S diffusion along the coincidence interface of Cu(111) with C-terminated 3C-SiC(-1-1-1), lattices matched 13:9 by surface cells, in-plane rotation 13.9°, SiC lattice strained to fit by -1.4% and -1.4% | DFT-r2SCAN (remark: this method missed its lab check; an idealized interface) | relative energy of substitutional S, referenced to the most stable S state there 0.00 eV | energy difference between the substitutional S–vacancy pair on Cu sites and the most stable state of S there 0.44 eV
beta-Ga₂O₃, complex formed by calcium incorporated on the gallium sublattice and iron incorporated on the gallium sublattice (CaGa–FeGa), lowest-energy configuration for each charge state | DFT-HSE06 (remark: the supercell may bias an open shell's anisotropy; not checked against measurements) | minimum principal component of the elastic dipole tensor, charge state +1, Fermi level at the valence band maximum (positive for expansion) 7.0 eV | intermediate principal value of the force dipole tensor (elastic dipole, positive for dilation of the crystal) in the +1 charge state, EF at the valence band top 8.7 eV | elastic dipole tensor, max. principal value (q = +1, EF at VBM, > 0 for expansion) 12.9 eV
isolated Hf adatom on W(100) | transition-state theory on RPBE with r2SCAN+rVV10's prefactor (remark: the same calculation in r2SCAN+rVV10 missed its lab check on barriers) | hopping rate per path in the second easiest direction at 25 °C 2.6e-17 s⁻¹ | hopping rate per path in the second easiest direction at 100 °C 1.8e-11 s⁻¹ | hopping rate per path in the second easiest direction at 250 °C 8.5e-05 s⁻¹ | hopping rate per path in the second easiest direction at 400 °C 0.42 s⁻¹
two-step (AB) thermal ALD of Mo on single-crystal Mo(110), A = MoF₆, B = SiH(CH₃)₃, doses: 10 Pa for 2 s then 100 Pa for 10 s, with 5 s purges | a mean-field microkinetic model on RPBE//rev-vdW-DF2 (worse than guessing on published processes) (remark: this model missed its lab check; saturation is unsure, as dense layers rebuild the surface; no growth of Mo; that may be false, as this functional puts deposition too far uphill) | net Mo growth per cycle at 100 °C 0.00 atoms/nm² | net Mo growth per cycle at 200 °C 0.00 atoms/nm²
one extra Ni atom in 7% F fluorosilicate glass (SiOF), charge q = +1, average of all cells | HSE06 on r2SCAN geometries (remark: not checked against measurements; the glass is a bond-switching model) | overall barrier to travel 10 Å from the most stable position 0.61 eV
aqueous-phase scission of the silicon–oxygen bond in SiF₃-OSi(OH)₃ (a molecular model for SiO₂) by H₃PO₄, 2 additional explicit water molecules, 1 M etchant, associative mechanism | ωB97M-V/SMD//B3LYP-D4 (remark: this method missed its lab check; the vibrations don't confirm a saddle) | G(TS4) − G(separated reactants) for Si-O cleavage at 25 °C 42.0 kJ mol⁻¹
amorphous indium gallium zinc oxide with an atomic ratio of In:Ga:Zn = 1:4:1, In atom (bonded to 6 O; 2.52 Å from the defect) at interstitial H (charge +1; as a hydroxyl; nearest metals Ga at 2.3 Å, In at 2.5 Å, In at 2.5 Å, Ga at 2.6 Å and Ga at 2.8 Å) | DFT-r2SCAN (remark: not checked against measurements; a learned potential made the glass; without the cell's charged background, about 0.2 eV higher per unit of positive charge; with the core hole its sign may differ) | initial-state In 1s core-level shift (CLS) from the mean In binding energy in the defect-free film 0.16 eV | change in the atom's initial-state In 1s binding energy on introducing the defect 0.23 eV
GaP, scandium–vacancy pair moving on the gallium sublattice, path: the lowest for long-range travel, charge -3 | DFT-PBEsol (remark: a rival form or path lies close; not checked against measurements) | lowest eigenvalue of the saddle-point elastic dipole tensor relative to the orientation-averaged ground state (positive for lattice expansion) -5.7 eV | middle eigenvalue of ΔP = P_saddle − ⟨P_ground state⟩, with ⟨ ⟩ the average over orientations (positive for lattice expansion) 0.9 eV | largest principal value of the saddle-point elastic dipole tensor relative to the orientationally averaged ground-state dipole tensor (positive for lattice expansion) 3.6 eV
gaseous BCl2(hfac), name: dichloro(hexafluoroacetylacetonato)borane | ωB97M-V//ωB97X-D3(BJ) | energy change of the cation on relaxation from the neutral geometry -0.82 eV | E(anion, optimized) − E(anion, neutral geometry) -0.53 eV
a single Ni adatom on Au(100) | transition-state theory on RPBE with r2SCAN+rVV10's prefactor (remark: the same calculation in r2SCAN+rVV10 missed its lab check on barriers; the prefactor is assumed, and may be tenfold off; only a scale, as the barrier is under 3 kT) | surface exchange rate per path for the adatom at 250 °C 3.1e+11 s⁻¹ | surface exchange rate per path for the adatom at 400 °C 5.7e+11 s⁻¹
interstitial O in amorphous InGaZnO4 (cooled at 270 K/ps), at a site where it rests at charge 0 as a peroxide ion, with O bonded to Ga at 1.84 Å, Zn at 2.01 Å, and O bonded to In at 2.13 Å | HISS (remark: a learned potential made the glass; not checked against measurements, and a related check on crystals missed; one site in one model) | E_CBM - E(0/−2) 1.60 eV | E(0/−2) - E_VBM 1.59 eV
a-In-Zn-O (cation ratio In:Zn = 1:3), In atom (with a share of the trapped electrons; neighbours O at 2.21, 2.24 and 2.31 Å; nearest metal Zn at 2.84 Å; 2.73 Å from the defect) at interstitial H (charge -1; as a hydroxyl; nearest metals Zn at 2.3 Å, Zn at 2.4 Å, Zn at 2.4 Å, In at 2.7 Å and Zn at 2.8 Å) | r2SCAN ΔSCF (remark: not checked against measurements; a learned potential made the glass; it may ionize in a larger cell; metals trap two of the electrons, and in HSE06 such forms are almost never as stable as charge +1; includes a lasting rearrangement of the glass; without the cell's charged background, about 0.2 eV higher per unit of positive charge) | core-electron binding energy shift ΔCEBE of In 3d from the In mean in the defect-free film -0.57 eV
the reaction CH3O* → CH3* + O* on Si-terminated HfSi(210) (axes b < c < a) | rev-vdW-DF2 (remark: a structure isn't fully relaxed) | length of the breaking C-O bond in the transition state 1.96 angstrom | magnitude of the imaginary frequency at the transition state in the rigid-slab approximation 478 cm⁻¹ | Bader charge on the adsorbate in the transition state (net) -1.19 e | ZPE difference between transition state and initial state -0.12 eV
*CH₃CH(CH₂)NC(CH₃)NC(CH₃)CH₃ → *CH₃C(CH₃)NC(CH₃)NCH(CH₂)CH₂ + *H on NiAl(100) (Al-terminated) | RPBE//rev-vdW-DF2 | activation energy (Ea) relative to the adsorbed reactant state 1.33 eV
vacuum-separated Hf₀.₅Zr₀.₅O₂ (011) slab containing 8 cation layers and constructed from the monoclinic structure (space group P21/c), Hf and Zr occupying alternate planes, O adatoms in a peroxide configuration, 1 per side per 38 Å² surface cell | LDA on r2SCAN+rVV10 geometries (remark: not checked against measurements) | γ_surf (mean of both faces, relative to the crystal and free O2 at 0 K) 1.7 J/m² | ΔE vs. bulk m-phase (P21/c) and free O₂ at 0 K 488.6 meV per cation | adsorption energy per O atom as peroxide, relative to the bare film and O₂ (negative if favorable) -0.214 eV | abs(E_vac(top face) − E_vac(bottom face)) 0.14 eV
alpha-quartz SiO₂, complex formed by boron incorporated on the silicon sublattice and sulfur incorporated on the oxygen sublattice (BSi–SO), charge +2, spin 1/2, about C1 symmetry, nucleus: B with 3 O at 1.32 to 1.52 Å, part of the defect, 3.53 Å from the atom with the most spin | PBEsol on HSE06 geometries | ¹¹B Fermi contact term A_iso -0.58 MHz | b(¹¹B) (A∥ = a + 2b) 0.58 MHz | e²qQ/h for ¹¹B 2.76 MHz | Voronoi atomic spin population ρ 0.000 electrons